Calculated properties

compound	symmetry	system	observed	theory	remark	surface energy [J/m²]
B2 iron monoaluminide	-	(110) facet, slab thickness = 10.2 Å	-	LDA	doubtful: it includes the strain energy of another functional's geometry	2.50
Mo₂AsP	Pmn2₁	(100) facet, slab thickness = 8.2 Å	-	r2SCAN	doubtful: it includes the strain energy of another functional's geometry	1.88
BaAg₂As₂	I4/mmm	(100) facet, slab thickness = 6.7 Å	-	PBE	doubtful: it includes the strain energy of another functional's geometry	0.81
rutile titanium(IV) oxide	P4₂/mnm	(100) facet, slab thickness = 7.0 Å	TiO2 (rutile, P42/mnm): mean surface energy 2.2 J/m² (calorimetry)	SevenNet-0+D3(BJ) (machine-learned potential)	-	1.06
Li₉Al₄	P1̄	(110) facet, slab thickness = 8.7 Å	-	PET-OMAD-S (machine-learned potential)	-	0.94
In₃PAsSb	Imm2	(100) facet, slab thickness = 8.7 Å	-	PBEsol	-	0.51
InAlO3	C2/m	(100) surface, 18.9 Å film	-	MACE-MPA-0 (machine-learned potential)	-	0.41
MoPH	P-6m2	(11-20) surface, 6.1 Å film	-	PBE	-	1.35
Zr₄TaC₅	I4/mmm	(110) facet, slab thickness = 9.2 Å	-	PBEsol	-	1.74
rosiaite (lead metaantimonate)	-	(112̄0) facet, slab thickness = 8.1 Å	-	r2SCAN	doubtful: it includes the strain energy of another functional's geometry	1.20
Nb5CN4	I4/m	(110) surface, 4.9 Å film	-	PBEsol	-	1.99
PbSbAsO₆	P312	(112̄0) facet, slab thickness = 5.2 Å	-	PET-MAD-S 1.6 (machine-learned potential)	-	0.71
CsTlP₂S₆	Imm2	(100) facet, slab thickness = 7.1 Å	-	PBEsol	-	0.09
HfTa₄C₅ (tetratantalum hafnium pentacarbide)	C2/m	(100) facet, slab thickness = 13.7 Å	-	PET-OMAD-S (machine-learned potential)	-	3.88
IrNiGeSi	Pmm2	(110) facet, slab thickness = 9.1 Å	-	r2SCAN	-	1.01
InGaP₂	P3m1	(112̄0) facet, slab thickness = 6.0 Å	-	r2SCAN	-	0.71
β-MoSi2	P6222	(0001) surface, 11.0 Å film	-	r2SCAN	doubtful: it includes the strain energy of another functional's geometry	2.12
anti-CdCl2-type dicesium oxide	-	(112̄0) facet, slab thickness = 6.2 Å	-	r2SCAN	-	0.25
CoNiCu	P3m1	(112̄0) facet, slab thickness = 6.3 Å	-	PET-OMat-S (machine-learned potential)	-	2.18
delafossite LaCuO₂	-	(101̄0) facet, slab thickness = 7.8 Å	-	MACE-MPA-0+D3(BJ) (machine-learned potential)	-	1.67
MgZn3O4	R3m	(11-20) surface, 6.5 Å film	-	SevenNet-l3i5 (machine-learned potential)	-	0.98
SrI2	Pnma	(100) surface, 12.6 Å film	-	PBE+D4	-	0.17
AlB2-type yttrium diboride	-	(112̄0) facet, slab thickness = 11.5 Å	-	PBE	doubtful: it includes the strain energy of another functional's geometry	2.02
manganosite (manganous oxide)	-	(110) facet, slab thickness = 6.3 Å	-	PET-OMat-S (machine-learned potential)	not the ground state	1.31
CuCrF₄	Cmmm	(100) facet, slab thickness = 13.5 Å	-	SevenNet-l3i5 (machine-learned potential)	-	0.57
BAlN₂	Pmn2₁	(100) facet, slab thickness = 9.9 Å	-	PBEsol	-	0.94
Al₅InSb₆	P31m	(101̄0) facet, slab thickness = 6.5 Å	-	r2SCAN	doubtful: it includes the strain energy of another functional's geometry	0.59
Li₃As (trilithium arsenide)	Pm3̄m	(111) facet, slab thickness = 6.8 Å	-	PBEsol	-	0.52
NiCu2Al3	P-3m1	(10-10) surface, 14.3 Å film	-	revPBE	doubtful: it includes the strain energy of another functional's geometry	1.15
bcc vanadium metal	-	(110) facet, slab thickness = 12.6 Å	V (bcc, Im-3m): mean surface energy 2.5 J/m²	r2SCAN	-	2.66
Zr₂NbCN₂	Imm2	(010) facet, slab thickness = 4.5 Å	-	r2SCAN	-	1.59
Pt2GeSi	Pmn21	(100) surface, 9.1 Å film	-	PW91	doubtful: it includes the strain energy of another functional's geometry	1.33